1. AlAgMg₆ (space group I4/mmm, tetragonal): MACE-MPA-0 (machine-learned potential) bulk modulus B_0 42 GPa
2. 6R-TaS2 (space group R3m): LDA density of states N(E) averaged over approximately E_F ± 0.4 eV 0.524 states/eV per atom